Computed values

| Crystal | Symmetry | System | Functional | Remark | Result |
|---|---|---|---|---|---|
| Ta-Pt compound TaPt | #51 | - | EAM (force field) | without LO-TO splitting | highest zone-center phonon 160 cm⁻¹ |
| La6GeTe3S2(010) | #12 | 19.3 Å film | r²SCAN | - | surface energy 0.82 J/m² |
| Ti3AlC2 | P63/mmc | Cl substituting for C, 1 in 16 | r²SCAN | - | substitution energy 1.68 eV |
| ScHfTi2Sb2 | I4mm | (100) surface, 5.9 Å film | r²SCAN | - | surface energy 1.65 J/m² |
| IrPt3Sb8 | R-3 | (0001) surface, 11.2 Å film | vdW-DF2 | doubtful | density of states within about 0.2 eV of the Fermi level 0.501 states/eV per atom |
| VWMoRu | F-43m | - | PBEsol | without LO-TO splitting | highest zone-center phonon 237 cm⁻¹ |
| Ag-In-Bi compound AgInBi | #71 | (100) slab, 4.2 Å film | HSE03 | doubtful: it includes the strain energy of another functional's geometry | surface energy 0.47 J/m² |
| stannite copper cadmium tin sulfide | - | cadmium-site titanium (TiCd), 1 in 4 | r²SCAN | doubtful: the moment doesn't fit the electron count, so bands are partly filled on this k-mesh | net spin moment of the cell 0.654 μB; largest spin moment on one atom 0.369 μB |
| Mn-Pt-In compound MnPt12In3 | #123 | indium-site aluminum (AlIn) (site 1 of 2), 1 in 6 | PBEsol | - | density of states within about 0.4 eV of the Fermi level 0.693 states/eV per atom; spin polarisation near the Fermi level 15.04 %; net spin moment of the cell 7.651 μB; largest spin moment on one atom 3.668 μB |
| TaSn3S7Se | #156 | tantalum-site antimony (SbTa), 1 in 4 | r²SCAN | doubtful: it includes the strain energy of another functional's geometry | substitution energy 1.82 eV |
| Nb-Ru-Cu compound NbRuCu4 | #216 | - | AM05 | - | density of states within about 0.4 eV of the Fermi level 0.612 states/eV per atom |
| W-Mo-Al compound WMo2Al | #131 | tungsten-site manganese (MnW), 1 in 8 | r²SCAN | - | lattice constant a 4.926 Å; lattice constant c 4.961 Å; mean distance from the doped site to its 14 nearest neighbours 2.849 Å; change in volume per atom -1.068 % |
| V-Rh compound VRh | #65 | (100) slab, 8.6 Å film | r2SCAN+SOC | - | density of states within about 0.2 eV of the Fermi level 1.068 states/eV per atom |
| Cs2ThH2S4 | P-1 | Se substituting for S (next to 2 Th), 1 in 16 | HISS | doubtful: the cell isn't fully relaxed | theoretical widest gap near the Fermi level 3.741 eV; theoretical gap between filled and empty levels 3.741 eV |
| HfSn3S6Se2 | #6 | neutral missing tin atom (VSn) (next to 6 S), 24-atom cell, from the pure elements | r2SCAN+D3(BJ) | - | formation energy 3.87 eV |
| Ca-Pd-Ga compound Ca2Pd6Ga | #12 | - | PBEsol | - | formation energy -0.62 eV per atom |
| tantalum palladium selenide Ta2PdSe6 | #12 | neutral missing tantalum atom (VTa), 27-atom cell | HSE06 | - | density of states within about 0.4 eV of the Fermi level 0.160 states/eV per atom |
| sodium radium iridium hydride NaRaIrH6 | #216 | (110) slab, 11.2 Å film | HSE06 | - | electron affinity 1.09 eV |
| Mg-Zr compound Mg3Zr4 | #139 | (001) slab, 16.9 Å film | r²SCAN | - | surface energy 0.96 J/m² |
| Ni-Sn compound NiSn | #191 | (10-11) slab, 8.3 Å film | HISS | - | theoretical band gap 0.00 eV |
| Hf4Ni4Al2SbAs | #82 | - | WC | - | theoretical band gap 0.49 eV |
| Ca-In compound Ca5In | #123 | indium-site magnesium (MgIn), 1 in 4 | r²SCAN | doubtful: the k-mesh, or the interpolation on it, may be too coarse | lattice constant a 3.876 Å; lattice constant c 15.26 Å |
| cadmium vanadium oxide CdVO3 | #62 | (100) slab, 14.3 Å film | BEEF-vdW | - | largest spin moment on one atom 0.967 μB |
| scandium indium aluminum nitride ScInAl6N8 | #156 | neutral missing aluminum atom (VAl) (site 3 of 6), 48-atom cell | r²SCAN | - | mean outward shift of the defect site's first shell of neighbours 0.280 Å; largest shift of a host atom 0.298 Å |